With perturbation theory (r2SCAN), we obtain for W2OsTe4 (No. 2) (temperature: 600, bands: hse06, carriers: electrons, doping: 19) an electronic contribution to the dielectric constant as entered in AMSET of 16.3.
With perturbation theory (r2SCAN), we obtain for stannite ZnCu2GeS4 (No. 121) an electronic contribution to the dielectric constant as entered in AMSET of 8.1.
With perturbation theory (r2SCAN), we obtain for CuZnAuSiTe4 (I-4) (temperature: 600, bands: hse06, carriers: electrons, doping: 19) an electronic contribution to the dielectric constant as entered in AMSET of 12.2.
With perturbation theory (r2SCAN), we obtain for ZnCu2SiSe3S (No. 8) an electronic contribution to the dielectric constant as entered in AMSET of 7.9.